BeCaO₂ (space group #122) was studied in r2SCAN, where its calculated density equals 3.33 g/cc, its energy relative to competing phases equals 187 meV per atom and its cohesive energy per atom equals 5.80 eV/atom.
Within r2SCAN+rVV10, Sc2Pd (space group Fd-3m) is found to have a calculated density of 5.47 g/cc, an energy relative to competing phases of -51 meV per atom, a cohesive energy per atom of 4.95 eV/atom and a density of states at the Fermi level of 0.72 per eV per atom.
Al₉Rh₃Nd₂ (space group #63) was studied in r2SCAN, where its calculated density equals 5.84 g/cc, its energy relative to competing phases equals -76 meV per atom and its density of states at the Fermi level equals 0.36 per eV per atom.
Sn₂BaS₅ (space group #56) was studied in r2SCAN, where its calculated density equals 4.27 g/cc, its energy relative to competing phases equals -1 meV per atom and its cohesive energy per atom equals 3.93 eV/atom. As measured, Sn2BaS5 (orthorhombic) has a density of 4.407 g/cm³ (single crystal, X-ray diffraction).
Within r2SCAN, Zr₄N₃ (space group #166) is found to have a calculated density of 6.96 g/cc, an energy relative to competing phases of 29 meV per atom, a cohesive energy per atom of 6.97 eV/atom and a density of states at the Fermi level of 0.38 per eV per atom.
Within r2SCAN, orthorhombic CoYO₃ is found to have a calculated density of 6.37 g/cc and an energy relative to competing phases of 14 meV per atom.
Within r2SCAN, diopside (MgCaSi₂O₆) (space group #15) is found to have a calculated density of 3.27 g/cc, an energy relative to competing phases of -16 meV per atom and a cohesive energy per atom of 6.21 eV/atom. As measured, it has a density of 3.22 g/cm³ (diopside, single crystal, natural crystal with microfractures).
Within r2SCAN, ScAsTe (space group Pnma) is found to have a calculated density of 6.09 g/cc, an energy relative to competing phases of 53 meV per atom and a cohesive energy per atom of 4.16 eV/atom.
Within r2SCAN, Ni₈Co₂Mn (space group #12) is found to have a calculated density of 8.97 g/cc, an energy relative to competing phases of 24 meV per atom, a cohesive energy per atom of 4.60 eV/atom and a density of states at the Fermi level of 0.78 per eV per atom.
TiSc₂N₃ (space group #12) was studied in r2SCAN, where its calculated density equals 4.69 g/cc, its energy relative to competing phases equals 4 meV per atom, its cohesive energy per atom equals 6.62 eV/atom and its density of states at the Fermi level equals 0.24 per eV per atom.
Within r2SCAN+rVV10, Th₂Se₃ (space group #62) is found to have a calculated density of 8.91 g/cc, an energy relative to competing phases of -7 meV per atom, a cohesive energy per atom of 6.14 eV/atom and a density of states at the Fermi level of 0.46 per eV per atom.
Within r2SCAN, Hf5C4O (space group C2/m) is found to have a calculated density of 12.83 g/cc, an energy relative to competing phases of 15 meV per atom, a cohesive energy per atom of 7.98 eV/atom and a density of states at the Fermi level of 0.22 per eV per atom.